Calculated properties

single O vacancy near where HfO₂ meets the Ga-terminated (001) face of GaAs, 0.4 Å into the amorphous HfO2 from interface 2, the lower cation-terminated (001) face of GaAs against HfO2, at a site bonded to 2 Ga + 1 Hf by TASK (remark: one site in one model; a metastable level in HSE06; a lower structure may be missing; the same calculation in HSE06 missed its lab check) => transition level above valence band of GaAs (+2/+1) 0.22 eV